DFT results

[DFT (PBEsol)] spinel MgIn2Se4, point defect In_Mg^{0}, 28-atom simulation cell: computed maximum gap around the Fermi energy = 0.435 eV, computed occupied-unoccupied gap = 0.000 eV
[HISS] Na2CS3 (C2/c, No. 15): computed maximum gap around the Fermi energy = 2.675 eV, computed occupied-unoccupied gap = 2.675 eV